Simulation summary

Compound	Space group	Case	Functional	Remark	Result
Al5Ga3N8	C222, no. 21	-0.75% uniaxial strain along [100]	HSE06	doubtful	directionally averaged hole effective mass (harmonic mean) 0.558 mₑ
Rh2Ni3	Immm, no. 71	+0.75% biaxial strain in the (001) plane	PBEsol	-	first-shell Ni bond distance (max.) 2.621 angstrom; out-of-plane strain ε_⊥ for the (001) orientation -0.670 %
Ti2FeIr2PdZnGa	I212121	-2.4% uniaxial strain along [100]	HSE06	-	net spin moment 0.22 Bohr magnetons per atom
Ga3AlNSb3	R3m, no. 160	-	vdW-DF-cx	doubtful: it includes the strain energy of another functional's geometry	E_f 0.07 eV/atom